First-principles data

## Co7Ge (space group Pmm2), interstitial N
r2SCAN results
Eb of one added N atom: -0.78 eV
volume occupied by a single inserted N atom: 6.0 Å^3
N-induced change in net cell magnetic moment (one atom added): -1.32 μB

## Hf3 N4 Zr1 (space group P63/mmc, no. 194), N_i defect
r2SCAN results
Eb of one added N atom: -1.71 eV
volume occupied by a single inserted N atom: 12.4 Å^3
N-induced change in net cell magnetic moment (one atom added): 0.00 μB

## C2 Hf2 Nb1 (space group C2/c, no. 15), N_i defect
r2SCAN results
Eb of one added N atom: 3.81 eV
volume occupied by a single inserted N atom: -2.0 Å^3
N-induced change in net cell magnetic moment (one atom added): 0.00 μB

## C2 Ti1 Zr2 (space group C2/m, no. 12), N_i defect
r2SCAN results
Eb of one added N atom: 3.92 eV
volume occupied by a single inserted N atom: 0.1 Å^3
N-induced change in net cell magnetic moment (one atom added): 0.00 μB

## Mo1 W7 (space group Im-3m, no. 229), N_i defect
r2SCAN results
Eb of one added N atom: -1.20 eV
volume occupied by a single inserted N atom: 8.0 Å^3
N-induced change in net cell magnetic moment (one atom added): 0.00 μB

## Al2 C3 Hf5 (space group R-3m, no. 166), N_i defect
r2SCAN results
Eb of one added N atom: 1.86 eV
volume occupied by a single inserted N atom: 0.9 Å^3
N-induced change in net cell magnetic moment (one atom added): 0.00 μB

## Ga1 La2 Ni1 (space group P21/m, no. 11), N_i defect
r2SCAN results
Eb of one added N atom: 1.89 eV
volume occupied by a single inserted N atom: 5.3 Å^3
N-induced change in net cell magnetic moment (one atom added): 0.00 μB

## Ta4GaC3 (space group P63/mmc), interstitial N
r2SCAN results
Eb of one added N atom: 0.51 eV
volume occupied by a single inserted N atom: 3.2 Å^3
N-induced change in net cell magnetic moment (one atom added): 0.00 μB

## C2 Si1 V5 (space group I4/mcm, no. 140), N_i defect
r2SCAN results
Eb of one added N atom: -0.89 eV
volume occupied by a single inserted N atom: 7.9 Å^3
N-induced change in net cell magnetic moment (one atom added): 0.00 μB

## Hf3 N4 Zr2 (space group C2/m, no. 12), N_i defect
r2SCAN results
Eb of one added N atom: 3.81 eV
volume occupied by a single inserted N atom: -0.3 Å^3
N-induced change in net cell magnetic moment (one atom added): 0.00 μB

## C3 Hf2 Ta2 (space group C2/m, no. 12), N_i defect
r2SCAN results
Eb of one added N atom: 2.34 eV
volume occupied by a single inserted N atom: -1.7 Å^3
N-induced change in net cell magnetic moment (one atom added): 0.00 μB

## Al8 Ni1 Sc2 (space group P4/mmm, no. 123), N_i defect
r2SCAN results
Eb of one added N atom: 0.75 eV
volume occupied by a single inserted N atom: 4.2 Å^3
N-induced change in net cell magnetic moment (one atom added): 0.00 μB

## V2GaC MAX phase, N_i defect
r2SCAN results
Eb of one added N atom: -0.22 eV
volume occupied by a single inserted N atom: 6.2 Å^3
N-induced change in net cell magnetic moment (one atom added): 0.00 μB

## Ag4 Al2 Zn3 (space group P-1, no. 2), N_i defect
r2SCAN results
Eb of one added N atom: -0.46 eV
volume occupied by a single inserted N atom: 12.1 Å^3
N-induced change in net cell magnetic moment (one atom added): 0.00 μB

## Ni1 Ru1 S4 (space group P21/c, no. 14), N_i defect
r2SCAN results
Eb of one added N atom: -3.46 eV
volume occupied by a single inserted N atom: 9.3 Å^3
N-induced change in net cell magnetic moment (one atom added): 1 μB

## NbPd4Pt4 (space group I4/mmm), interstitial N
r2SCAN results
Eb of one added N atom: -1.95 eV
volume occupied by a single inserted N atom: 11.8 Å^3
N-induced change in net cell magnetic moment (one atom added): 0.00 μB